CoPdP in #129 by the relaxation of a second structure type (r2SCAN) -> computed change of the functional's gap to the half-Heusler form 0.00 eV, change of volume to the half-Heusler form 8.4 %
Mn2Fe3Ga3 in #8, double counting: fixed, bands: pbesol, kelvin: 600 by PBEsol+DMFT at 600 K with a fixed double counting -> magnetic ions' share of the states at the poorer edge of the gap by DMFT, taken as 0 if there is no gap or a wide band sets it 0.00 %, mean lasting moment of the Mn atoms by DMFT 3.04 μB
Mg14InBi in #187 by r²SCAN -> formation energy 0.0 eV/atom
LaBi3Te6 in #11 by r2SCAN+rVV10 -> density 7.14 g/cm³, energy above competing phases 27 meV/atom, cohesive energy 3.34 eV/atom
NdFeRu in Imma, (011) surface by r²SCAN -> surface energy 1.5 J/m2
Ba2B10O17 in #2 by r²SCAN -> formation energy -2.8 eV/atom
orthorhombic CaMoO3 by r2SCAN+U -> gain of a spin spiral over the lowest collinear order 0.0 meV per magnetic atom, share of a twist's cost that competing couplings take away 5 %, angle from collinear of the spiral's nearest spins that turn 0.00 °, twist of the spin spiral 0 ° per nm
Rb2LiNbS4 in #70 by an optimally tuned hybrid (PBE-based, with a spin-orbit correction) -> computed excess of the least direct gap over the band gap, by the optimally tuned hybrid 0.00 eV